[r2SCAN meta-GGA] substitutional Al on the Si site at the PtSi(110)/Si(111) interface, 1.3×10¹⁴ cm⁻² (remark: an idealized interface; this method failed its lab check): ΦBn = 0.45 eV, p-type Schottky barrier height = 0.32 eV
[r2SCAN+rVV10] Ba3SnO(110) (Pm-3m) deposited on TiB2(0001) (P6/mmm): work of separation (WoS) = 2.08 J/m^2, minimum interfacial distance = 2.84 angstrom, V_CPD = -4.29 eV
[r2SCAN meta-GGA] Se segregated on the Si site at the C49-TiSi2(131)/Si(111) contact interface, 1.3×10¹⁴ cm⁻² (remark: a nearly equal site gives another shift; the reference site may not be converged; an idealized interface; this method failed its lab check): ΔE_seg (bulk Si → interface) = -2.02 eV, difference in dopant formation energy, interface minus bulk C49-TiSi2 = -1.76 eV, dopant partition energy in C49-TiSi2 relative to the interior of silicon = -0.27 eV
[dielectric-dependent PBE0] amorphous BN0.39O0.91/Si heterojunction (remark: a learned potential made the glass; this method failed its lab check): computed band-gap energy of the gate insulator = 8.108 eV
[r2SCAN+rVV10] TiSb2(112) (I4/mcm) deposited on RbSmS2(10-14) (R-3m) (remark: this method failed a lab check: work of separation): work of separation (WoS) = 0.67 J/m^2
[r2SCAN with HSE06 band edges] c-BN(001) contacted by HfNi2Si2 (remark: this method failed its lab check): Schottky barrier height for electrons = 2.80 eV, Schottky barrier height for holes = 2.99 eV
[r2SCAN+rVV10 with HSE06 band edges] ZrTe2 contact to ML MoSSe (S side down) (remark: this method failed a lab check: a barrier's change between two contacts, against spectra): Schottky barrier height for electrons = 0.624 eV, Schottky barrier height for holes = 1.323 eV
[r2SCAN+rVV10] Pd(111) (Fm-3m) deposited on Ta2O5(100) (C2/c) (remark: this method failed a lab check: work of separation): work of separation (WoS) = 1.24 J/m^2
[r2SCAN with HSE06 band edges] AlAs(001) contacted by Y2In (remark: this method failed its lab check): Schottky barrier height for electrons = 0.48 eV, Schottky barrier height for holes = 1.52 eV
[r2SCAN with HSE06 band edges] GaP(001) contacted by LaGa2 (remark: this method failed its lab check): Schottky barrier height for electrons = 1.18 eV, Schottky barrier height for holes = 1.05 eV
[r2SCAN with HSE06 band edges] AlAs(110) contacted by Ho (remark: this method failed a lab check: a barrier's change between two contacts on one III–V crystal; this method failed a lab check: a barrier's change between two nitrides or other such compounds on Si or Ge; 4f levels left out): Schottky barrier height for electrons = 0.80 eV, Schottky barrier height for holes = 1.19 eV
[r2SCAN+rVV10 with HSE06 band edges] YAlO3(110) (Pnma) covered by Pt3Te4(0001) (R-3m) (remark: this method failed a lab check: a barrier's change between two metals on one substrate): Schottky barrier height for electrons = 4.25 eV, Schottky barrier height for holes = 3.11 eV